Relaxed structures from a DFT study of C on As's site at the As core of the 90° Shockley partial in AlAs (F-43m)

They can include metastable forms and reference structures, such as a clean host or a free molecule. Learned potentials proposed many of the starting structures, and made any amorphous part.

The defect in the dipole's cell (Al288As287C, net moment 1 μB), relaxed in r2SCAN:
576
Lattice="19.6482 -19.728 0.0167 22.0094 19.728 -0.0284 0 0 16.0645" pbc="T T T"
Al 22.73 -16.02 0.015
As 15.682 -13.56 0.01
As 22.634 -13.559 0.008
Al 18.009 -12.734 0.01
As 10.99 -10.273 0.022
As 17.983 -10.269 0.006
Al 20.309 -9.448 0.003
As 20.351 -6.984 0.002
Al 29.552 -6.188 0
Al 8.61 -6.131 0.018
As 8.518 -3.672 0.02
Al 3.808 -2.865 0.011
Al 18.225 -2.871 -0.001
Al 1.098 0.416 0.015
Al 7.926 0.409 0.045
As 35.474 2.827 0.007
As 21.2 2.875 -0.005
Al 23.533 3.708 -0.008
Al 37.797 3.704 -0.015
Al 16.693 3.768 -0.001
As 30.653 6.1 0.035
As 16.755 6.207 0.005
As 23.638 6.168 -0.001
Al 19.053 7.007 0
Al 25.97 6.978 0.006
Al 32.988 6.961 0.003
As 26.001 9.445 0.001
As 19.066 9.457 0.005
Al 14.446 10.233 0.022
Al 21.367 10.283 -0.004
Al 28.328 10.272 0.012
As 21.32 12.743 -0.01
As 28.299 12.74 -0.005
Al 16.705 13.489 -0.01
Al 23.628 13.564 -0.012
As 23.506 16.024 -0.025
As 3.438 -0.417 0.075
Al 30.635 3.61 0.088
As 14.418 12.673 0.065
Al 31.895 -3.057 0.196
Al 13.977 0.628 0.252
As 32.464 -0.639 0.731
Al 11.65 0.62 1.354
As 34.765 -0.622 1.745
As 12.265 -3.578 1.859
As 28.849 -0.488 1.934
Al 24.387 0.417 1.93
As 10.968 2.944 1.921
As 16.978 -16.846 2.013
Al 19.291 -16.016 2.019
As 19.175 -13.558 2.016
As 26.064 -13.522 1.992
Al 14.479 -12.766 2.019
Al 21.486 -12.735 2.015
As 14.479 -10.281 2.013
As 21.454 -10.276 2.011
As 28.334 -10.266 1.995
Al 30.646 -9.503 2.003
Al 9.829 -9.408 2.034
Al 16.817 -9.45 2.015
Al 23.761 -9.444 2.01
As 30.633 -7.074 2.008
As 16.865 -6.978 2.018
As 23.795 -6.989 2.007
As 9.844 -6.912 2.022
Al 19.206 -6.162 2.012
Al 26.109 -6.186 1.998
Al 12.194 -6.066 1.953
As 5.028 -3.673 2.027
As 19.357 -3.698 2.011
As 26.208 -3.726 1.996
Al 35.131 -3.055 2.008
Al 28.519 -2.952 1.968
Al 21.708 -2.866 1.992
Al 14.71 -2.816 1.984
As 22.033 -0.413 1.983
Al 17.556 0.414 2.025
Al 39.318 0.428 1.97
As 4.225 2.869 2.001
As 17.772 2.873 2.006
As 24.7 2.869 1.991
Al 34.195 3.578 2.018
Al 20.078 3.707 2.008
Al 27.073 3.656 1.996
Al 6.485 3.76 1.964
Al 13.228 3.822 1.962
As 27.147 6.131 2.007
As 34.15 6.078 2.002
As 20.18 6.165 2.009
As 13.287 6.257 1.995
Al 29.49 6.949 2.047
Al 8.708 7.027 1.955
Al 15.6 7.001 2.01
Al 22.492 6.997 2.009
As 15.605 9.441 2.026
As 29.517 9.439 2.02
As 22.522 9.46 2.008
Al 17.902 10.26 2.011
Al 24.841 10.282 2.009
As 17.86 12.713 2.009
As 24.809 12.749 2.001
Al 20.149 13.549 1.998
Al 27.13 13.588 2.005
As 20.019 16.008 1.977
Al 22.311 16.847 1.98
As 21.993 19.304 1.991
Al 32.926 -6.309 2.12
Al 7.353 -2.796 2.059
As 15.28 -0.417 2.053
Al 4.642 0.424 2.06
As 31.766 2.77 2.149
As 32.874 -3.876 2.25
As 7.025 -0.346 2.186
Al 31.079 0.394 2.466
As 11.801 -0.389 3.666
Al 11.2 -2.764 3.923
As 38.111 -0.426 3.919
Al 27.716 0.392 3.903
Al 35.728 0.409 3.882
Al 9.854 3.807 3.938
As 20.446 -16.853 4.026
Al 22.746 -16.023 4.03
As 15.679 -13.569 4.023
As 22.631 -13.568 4.024
Al 18.006 -12.741 4.023
Al 24.928 -12.736 4.016
As 10.994 -10.28 4.035
As 17.983 -10.277 4.02
As 24.886 -10.287 4.017
Al 20.307 -9.455 4.019
Al 27.189 -9.486 4.009
Al 13.32 -9.407 4.014
As 20.351 -6.993 4.017
As 27.186 -7.05 4.016
As 13.345 -6.914 3.991
Al 29.501 -6.328 4.023
Al 22.672 -6.163 4.015
Al 15.707 -6.128 4.023
Al 8.685 -6.016 4.032
As 29.477 -3.911 4.014
As 36.269 -3.772 4.044
As 15.822 -3.657 4.029
As 22.806 -3.704 4.011
As 8.716 -3.497 4.036
Al 3.788 -2.875 4.025
Al 18.216 -2.86 4.021
Al 25.129 -2.884 4.008
As 3.462 -0.419 4.035
As 25.408 -0.428 3.979
Al 1.131 0.421 4.006
Al 14.088 0.414 4.004
Al 20.938 0.416 4.026
As 28.22 2.822 4.035
As 14.32 2.885 3.957
As 21.213 2.872 4.013
As 35.451 2.854 4.007
As 7.563 3.013 3.998
Al 16.623 3.7 3.998
Al 23.549 3.701 4.006
Al 37.793 3.696 3.986
As 9.853 6.246 3.958
As 16.718 6.155 4.016
As 23.652 6.167 4.012
Al 12.149 7.038 4.001
Al 19.024 6.979 4.012
Al 25.987 6.982 4.016
Al 32.992 6.954 4.018
As 19.048 9.435 4.016
As 12.142 9.469 4.015
As 26.026 9.46 4.013
Al 14.459 10.214 4.044
Al 21.352 10.27 4.013
Al 28.355 10.31 4.02
As 21.311 12.731 4.007
As 28.361 12.801 4.007
Al 16.715 13.5 4.029
Al 23.618 13.557 4.005
As 23.489 16.016 3.992
Al 18.867 16.847 3.983
As 18.592 -0.414 4.069
Al 30.626 3.614 4.148
As 30.65 6.1 4.081
As 14.443 12.646 4.088
Al 31.694 -3.055 4.259
Al 8.047 0.616 4.273
As 31.19 -0.634 4.797
Al 10.384 0.635 5.353
As 28.887 -0.636 5.792
As 34.803 -0.485 5.926
Al 39.296 0.417 5.937
As 10.97 2.962 5.928
As 16.958 -16.855 6.025
Al 19.279 -16.026 6.032
As 19.167 -13.566 6.033
As 26.065 -13.519 6.04
Al 14.514 -12.727 6.032
Al 21.481 -12.743 6.032
As 14.495 -10.254 6.019
As 21.446 -10.284 6.03
As 28.336 -10.265 6.021
Al 23.754 -9.455 6.024
Al 30.644 -9.485 6.047
Al 9.83 -9.412 6.042
Al 16.831 -9.441 6.028
As 16.876 -6.976 6.021
As 23.781 -7.002 6.027
As 9.843 -6.915 6.037
Al 19.216 -6.162 6.026
Al 26.096 -6.215 6.035
Al 12.192 -6.075 6.018
As 26.171 -3.765 6.032
As 5.01 -3.7 6.024
As 19.367 -3.703 6.025
As 12.254 -3.582 6.015
Al 35.109 -2.951 6.039
Al 21.718 -2.872 6.036
Al 7.327 -2.817 6.027
As 22.046 -0.421 6.033
Al 24.373 0.426 6.016
As 4.225 2.876 6.03
As 17.736 2.87 6.015
As 24.686 2.877 6.024
Al 20.062 3.696 6.014
Al 27.048 3.671 6.034
Al 6.491 3.764 6.03
Al 13.245 3.767 5.952
As 27.139 6.144 6.035
As 13.28 6.213 6.007
As 20.169 6.157 6.019
As 34.198 6.156 6.026
Al 8.713 7.024 5.98
Al 15.59 6.985 6.025
Al 22.486 6.987 6.017
As 22.517 9.45 6.018
As 29.512 9.455 6.036
Al 17.902 10.243 6.027
Al 24.837 10.271 6.018
As 17.869 12.693 6.029
As 24.802 12.736 6.011
Al 20.151 13.553 6.015
Al 27.122 13.569 6.009
As 20.022 16.016 6.001
Al 22.315 16.854 6.001
As 22.004 19.314 5.977
As 30.634 -7.053 6.056
Al 32.936 -6.298 6.109
Al 28.485 -3.056 6.064
Al 14.67 -2.822 6.053
As 6.798 -0.408 6.134
As 15.004 -0.365 6.137
Al 4.505 0.418 6.08
Al 17.405 0.423 6.056
Al 34.273 3.689 6.052
Al 29.478 6.971 6.067
As 15.602 9.426 6.053
As 32.892 -3.861 6.194
As 31.944 2.825 6.174
Al 32.587 0.44 6.493
As 10.355 -0.382 7.695
Al 10.866 -2.806 7.944
Al 35.954 0.39 7.889
Al 9.877 3.801 7.939
As 20.438 -16.853 8.042
Al 22.736 -16.019 8.047
As 15.682 -13.559 8.043
As 22.635 -13.559 8.041
Al 18.009 -12.734 8.044
Al 24.923 -12.69 8.033
As 17.984 -10.268 8.04
As 24.901 -10.245 8.034
Al 13.326 -9.436 8.032
Al 20.31 -9.448 8.04
Al 27.21 -9.435 8.029
As 13.369 -6.959 8.008
As 20.353 -6.985 8.039
As 27.237 -6.988 8.047
Al 15.722 -6.156 8.031
Al 22.679 -6.157 8.042
Al 8.619 -6.123 8.047
As 36.242 -3.793 8.045
As 8.534 -3.656 8.048
As 15.857 -3.693 8.026
Al 3.813 -2.864 8.043
Al 18.225 -2.877 8.03
As 18.572 -0.429 8.025
As 25.578 -0.428 7.965
As 38.26 -0.437 7.976
Al 27.979 0.35 7.969
Al 1.102 0.418 8.046
Al 20.903 0.422 8.016
As 28.255 2.81 8.025
As 35.474 2.828 8.043
As 7.636 2.895 8.018
As 21.194 2.874 8.025
As 14.349 3.038 8.013
Al 23.53 3.708 8.026
Al 37.798 3.705 8.019
Al 16.676 3.751 8.027
As 9.854 6.236 7.989
As 16.737 6.192 8.036
As 23.636 6.169 8.03
Al 12.151 7.03 8.02
Al 19.043 6.997 8.03
Al 25.97 6.98 8.037
Al 32.988 6.963 8.037
As 19.06 9.449 8.036
As 26.003 9.448 8.032
As 12.135 9.471 8.049
Al 21.363 10.279 8.027
Al 28.331 10.277 8.043
As 21.32 12.74 8.023
As 28.306 12.749 8.026
Al 16.707 13.488 8.032
Al 23.629 13.564 8.02
As 23.511 16.025 8.008
Al 18.856 16.825 8.016
As 10.99 -10.272 8.055
Al 29.555 -6.196 8.073
As 22.847 -3.695 8.05
Al 25.196 -2.879 8.073
As 3.446 -0.416 8.108
Al 7.991 0.435 8.088
Al 30.638 3.614 8.14
As 30.653 6.103 8.072
Al 14.448 10.231 8.062
As 14.42 12.67 8.109
As 29.575 -3.739 8.162
Al 14.079 0.639 8.192
Al 31.9 -3.046 8.272
As 32.461 -0.624 8.777
Al 11.522 0.647 9.566
As 34.763 -0.621 9.78
As 12.256 -3.596 9.902
As 16.98 -16.845 10.045
As 19.178 -13.556 10.049
As 26.069 -13.509 10.026
Al 21.49 -12.732 10.048
As 14.478 -10.282 10.047
As 21.46 -10.274 10.046
As 28.338 -10.251 10.034
Al 16.816 -9.451 10.049
Al 23.768 -9.44 10.048
As 23.802 -6.988 10.045
Al 19.203 -6.163 10.045
Al 12.192 -6.084 9.989
As 19.343 -3.699 10.048
Al 21.69 -2.866 10.036
Al 14.689 -2.846 10.014
As 28.877 -0.599 10.018
As 22.022 -0.413 10.017
Al 17.51 0.421 10.043
Al 24.383 0.417 9.973
Al 39.317 0.429 10.002
As 4.235 2.876 10.034
As 17.753 2.874 10.036
As 24.696 2.871 10.024
As 10.962 2.986 9.967
Al 20.069 3.706 10.035
Al 27.068 3.664 10.037
Al 6.49 3.775 10.004
Al 13.237 3.83 10.035
As 27.143 6.138 10.04
As 34.149 6.077 10.036
As 20.173 6.164 10.039
As 13.289 6.256 10.041
Al 8.712 7.041 9.996
Al 15.604 7 10.049
Al 22.487 6.997 10.039
As 22.521 9.46 10.038
Al 17.904 10.256 10.046
Al 24.841 10.285 10.039
As 17.862 12.708 10.047
As 24.812 12.753 10.032
Al 20.151 13.547 10.033
Al 27.134 13.593 10.037
As 20.03 16.006 10.018
Al 22.318 16.848 10.015
As 21.99 19.305 10.018
Al 19.293 -16.014 10.051
Al 14.478 -12.767 10.052
Al 9.827 -9.41 10.067
Al 30.63 -9.434 10.074
As 16.861 -6.979 10.052
As 30.593 -6.996 10.124
As 9.839 -6.913 10.056
Al 32.903 -6.29 10.148
Al 26.113 -6.171 10.066
As 5.036 -3.668 10.059
As 26.304 -3.725 10.081
Al 35.086 -3.055 10.075
Al 7.362 -2.79 10.09
As 15.187 -0.417 10.089
Al 4.656 0.431 10.085
Al 34.191 3.576 10.054
Al 29.487 6.952 10.082
As 15.608 9.439 10.064
As 29.514 9.441 10.053
As 7.052 -0.336 10.207
As 31.768 2.76 10.189
As 32.819 -3.865 10.34
Al 28.698 -3.136 10.422
Al 31.064 0.38 10.53
As 11.815 -0.41 11.778
Al 27.725 0.385 11.922
Al 35.723 0.41 11.913
As 24.921 -10.25 12.05
Al 13.318 -9.411 12.048
Al 27.227 -9.412 12.043
As 20.347 -6.995 12.049
As 13.341 -6.918 12.03
Al 22.667 -6.164 12.047
As 22.798 -3.706 12.042
Al 25.128 -2.905 12.037
Al 11.188 -2.796 11.971
As 3.454 -0.418 12.047
As 25.409 -0.438 12.005
As 38.109 -0.424 11.951
Al 1.128 0.426 12.029
Al 20.906 0.42 12.045
As 14.326 2.887 12.014
As 21.203 2.873 12.039
As 35.453 2.855 12.039
As 7.561 3.021 12.037
Al 16.631 3.702 12.047
Al 23.54 3.704 12.033
Al 37.794 3.696 12.018
Al 9.85 3.815 12.02
As 23.648 6.17 12.041
As 9.855 6.252 11.997
Al 12.148 7.049 12.046
Al 19.028 6.978 12.048
Al 25.981 6.99 12.046
As 19.053 9.433 12.049
As 12.142 9.481 12.049
As 26.023 9.466 12.044
Al 21.355 10.269 12.046
As 21.314 12.729 12.04
As 28.359 12.802 12.041
Al 23.62 13.557 12.037
As 23.496 16.016 12.024
Al 18.863 16.849 12.014
As 20.451 -16.846 12.056
Al 22.751 -16.01 12.061
As 15.679 -13.569 12.055
As 22.645 -13.552 12.055
Al 18.006 -12.741 12.055
Al 24.941 -12.706 12.05
As 10.992 -10.281 12.067
As 17.983 -10.278 12.052
Al 20.307 -9.455 12.051
As 27.276 -6.969 12.05
Al 15.701 -6.126 12.056
Al 8.682 -6.019 12.069
Al 29.5 -5.868 12.059
C 29.517 -3.883 12.075
As 36.268 -3.776 12.076
As 15.806 -3.652 12.064
As 8.708 -3.498 12.074
Al 3.791 -2.872 12.057
Al 18.196 -2.859 12.051
As 18.545 -0.41 12.09
Al 14.094 0.427 12.108
As 28.216 2.821 12.064
As 30.648 6.099 12.112
As 16.721 6.156 12.054
Al 32.989 6.952 12.051
Al 14.458 10.228 12.078
Al 28.354 10.312 12.054
As 14.43 12.657 12.119
Al 16.704 13.496 12.061
Al 30.621 3.611 12.178
Al 31.348 -3.208 12.265
Al 8.038 0.623 12.315
As 31.16 -0.706 12.826
Al 10.35 0.622 13.443
Al 28.62 -3.198 13.699
As 28.859 -0.707 13.783
As 28.34 -10.251 14.049
Al 30.627 -9.416 14.047
As 30.598 -6.975 14.014
Al 26.095 -6.203 14.034
As 26.25 -3.765 14.018
As 19.35 -3.702 14.05
Al 35.053 -2.955 14.033
Al 21.695 -2.869 14.05
As 34.796 -0.485 13.954
As 22.029 -0.418 14.046
Al 24.359 0.429 14.022
Al 39.296 0.417 13.967
As 10.983 2.949 13.982
As 24.679 2.88 14.048
Al 20.067 3.696 14.048
Al 27.038 3.687 14.048
Al 13.264 3.757 14.03
As 13.286 6.204 14.035
Al 8.713 7.037 14.016
As 24.8 12.735 14.044
Al 20.152 13.553 14.045
Al 27.119 13.567 14.044
As 20.028 16.016 14.026
Al 22.318 16.856 14.03
As 22.006 19.316 14.004
As 16.96 -16.854 14.056
Al 19.28 -16.025 14.062
As 19.169 -13.565 14.064
As 26.065 -13.511 14.072
Al 14.51 -12.731 14.064
Al 21.483 -12.74 14.063
As 14.493 -10.258 14.052
As 21.451 -10.282 14.06
Al 23.759 -9.45 14.052
Al 9.829 -9.412 14.075
Al 16.828 -9.442 14.058
As 16.871 -6.976 14.051
As 23.784 -7.001 14.054
As 9.842 -6.916 14.072
Al 32.913 -6.277 14.142
Al 19.21 -6.162 14.055
Al 12.19 -6.071 14.057
As 32.822 -3.845 14.148
As 5.005 -3.704 14.058
As 12.252 -3.579 14.062
Al 7.316 -2.811 14.069
Al 14.668 -2.798 14.095
As 6.749 -0.409 14.142
Al 4.474 0.418 14.099
Al 17.385 0.422 14.106
As 4.218 2.88 14.06
As 17.748 2.868 14.054
Al 34.266 3.678 14.081
Al 6.485 3.77 14.07
As 34.194 6.148 14.057
As 20.173 6.158 14.054
As 27.134 6.155 14.06
Al 15.593 6.987 14.063
Al 22.488 6.987 14.05
Al 29.476 6.973 14.096
As 15.605 9.429 14.081
As 22.518 9.45 14.052
As 29.511 9.456 14.068
Al 17.905 10.243 14.059
Al 24.837 10.271 14.052
As 17.87 12.692 14.056
As 15.001 -0.349 14.227
As 31.939 2.801 14.194
Al 32.561 0.403 14.495
As 10.217 -0.407 15.723
Al 27.952 0.366 15.911
Al 35.949 0.389 15.915
As 13.37 -6.958 16.043
As 36.234 -3.793 16.028
As 22.838 -3.694 16.047
As 29.573 -3.728 15.98
Al 25.184 -2.878 16.018
Al 10.836 -2.789 15.973
As 25.559 -0.425 15.977
As 38.259 -0.436 16.007
Al 20.911 0.422 16.043
As 28.247 2.821 16.025
As 7.628 2.884 16.046
Al 9.877 3.787 15.991
As 9.851 6.228 16.014
Al 12.148 7.027 16.035
As 12.134 9.469 16.028
Al 18.85 16.825 16.029
As 20.433 -16.855 16.074
Al 24.921 -12.691 16.066
As 24.9 -10.245 16.065
Al 13.325 -9.434 16.065
Al 27.209 -9.434 16.056
As 27.236 -6.987 16.057
Al 15.722 -6.15 16.064
Al 22.675 -6.157 16.061
As 15.859 -3.691 16.059
As 18.591 -0.428 16.054
As 14.407 3.026 16.051
